Calculated properties

Al4 Ga1 Zn3 [No. 166] / HSE06 (remark: doubtful: the cell and its end members may not have kept one structure) / enthalpy of mixing ΔH_mix from the R-3m end members Zn₃Ga₅ and Zn₃Al₅ -0.139 meV atom⁻¹
Cu14 Ga1 In1 [No. 123], neutral Cu vacancy (site 3 of 5), supercell size: 32 atoms, reference: pure elements / rMS-RPBEl (remark: doubtful: it includes the strain energy of another functional's geometry) / formation energy E_f 0.6 eV
As1 In4 Sb3 [No. 156] / HSE06 / average DOS within approximately ±0.4 eV of the Fermi level 0.039 states/eV per atom
Al1 Cl1 S1, neutral Cl-on-S antisite defect in a sheet, 36-atom host supercell / r2SCAN / thickness d from the bottommost to the topmost atom 3.209 Å / average outward relaxation of the first-neighbor shell around the defect 0.253 Å / displacement d_max of the most displaced host atom 0.255 Å
Cd1 O4 Zn3 [No. 4], neutral Cd self-interstitial, supercell size: 32 atoms, reference: pure elements / r2SCAN / formation energy E_f 1.9 eV
Mg1 Ni2 Sb1 [No. 225], (110) face, thickness t = 6.5 Å / r2SCAN+rVV10 / surface energy per unit area 1.1 J m⁻²
Al3 As8 Ga2 In3 [No. 8] / HSE06 / calculated largest gap near E_F 0.999 eV / calculated energy gap between occupied and unoccupied states 0.999 eV
Mo1 V4 [No. 166], (0001) face, thickness t = 8.7 Å / r2SCAN / average distance from each atom to its closest neighbor 2.427 Å / geometric slab thickness excluding atomic radii 7.244 Å / smallest interatomic separation 2.330 Å
Al2Ga3Sb3Se3 [Pmm2] / PBEsol / formation energy from the elements -0.3 eV per atom
Ca3Y3AgS8 [R-3m] / WC / calculated energy gap between occupied and unoccupied states 0.110 eV
LaCePt8In2 [P-4m2] / HSE06 / average DOS within approximately ±0.4 eV of the Fermi level 0.536 states/eV per atom
Ba1 La1 Te2 [No. 194], neutral Te vacancy, supercell size: 32 atoms, reference: pure elements / PBEsol / formation energy E_f 4.1 eV
alpha-GeS, two-dimensional crystal, thickness of 4 layers / r2SCAN+rVV10 / average distance from each atom to its closest neighbor 2.419 Å / thickness d from the bottommost to the topmost atom 18.47 Å / mean layer spacing 5.282 Å
Nb1 Pd2, slab cut parallel to the (010) plane, about 10 Å thick, with platinum in place of the outermost palladium / LDA (VWN) / average DOS within approximately ±0.2 eV of the Fermi level 0.905 states/eV per atom
Bi1 Ta5 [No. 10] / r2SCAN / a 4.653 Å / unit cell dimension b 3.547 Å / c 7.193 Å / D_calc 16.30 g/cc / average distance from each atom to its closest neighbor 2.861 Å / average distance d_avg from Bi to the 14 nearest atoms 3.122 Å
Au2 Ba1 Bi1 Sb1 [No. 129], (100) face, thickness t = 9.9 Å / r2SCAN / average DOS within approximately ±0.2 eV of the Fermi level 0.339 states/eV per atom
Po1 Ti1 [No. 194], (11-20) face, thickness t = 3.7 Å / PBEsol / surface energy per unit area 0.6 J m⁻²
Cd4SSe2Te [Amm2], In substituting for Cd (next to 2 S and 2 Se), 25% In / PBEsol / calculated energy gap between occupied and unoccupied states 0.000 eV
O2 Si1 [No. 182], Au-for-Si substitution, on 1 of 12 sublattice sites / HSE06 / a 5.058 Å / c 8.752 Å / mean distance between the dopant and its 4 nearest neighbours 1.997 Å / relative change in volume per atom 1.472 %
Ba1 Br2 Hg1 O2 Pb1 [No. 8], Cu-for-Hg substitution, on 1 of 4 sublattice sites / r2SCAN+rVV10 / total magnetization of the cell 1 Bohr magnetons / highest spin moment of any atom 0.574 Bohr magnetons
Ge2 Mg1 Sr1 Zn1 [No. 119], (100) face, thickness t = 6.6 Å / SG4 / workfunction 3.7 eV
Ag9 Au1 Pt17 [No. 107] / PBEsol / average DOS within approximately ±0.4 eV of the Fermi level 0.989 states/eV per atom
Ga2 O1 Ti6 [No. 225], (111) face, thickness t = 18.5 Å / optB86b-vdW / calculated band gap 0.0 eV
Bi1 In3 Se6 [No. 11] / OFR2 / calculated minimum direct band gap 1.257 eV